Formula	Symmetry	System	Method	Remark	Result
monoclinic ZrO₂	P2₁/c, no. 14	Si atom occupying a Zr lattice site, M_tot = 1 μ_B at q = +1, M_tot = 0 μ_B at q = 0, metastable state at q = +1	HISS + one-dimensional multiphonon theory with HSE06 coupling	the host also self-traps holes; near or past the s-wave limit, so it only shows fast capture; such values missed their lab check badly, and real capture can be far faster	direct multiphonon hole capture cross-section at 300 K, charge state 0 2.6e-14 cm²
indium gallium zinc oxide InGaZnO₄	P2/m, no. 10	N atom occupying an O lattice site adjacent to an O-site vacancy, cation-ordered structure, O site coordinated by 2 Ga + 2 Zn (mean distance 1.99 Å) and O site coordinated by 2 Ga + 2 Zn (mean distance 2.03 Å), total magnetic moment 1 μB for q = 0 and 0 μB for q = -1	HSE06 + one-dimensional multiphonon theory	one charge is never the lowest (negative U); such values missed their lab check badly, and real capture can be far faster	direct NMP electron capture cross section, 300 K, charge state 0 7.1e-16 cm²; direct NMP electron capture cross section, 150 K, charge state 0 2.1e-17 cm²; direct NMP electron capture cross section, 450 K, charge state 0 2.8e-15 cm²; electron trapping coefficient at 300 K via direct multiphonon emission, trap charge state 0 prior to capture 1.7e-08 cm³/s; Ea of the electron capture cross section around 300 K, defect initially in charge state 0 0.10 eV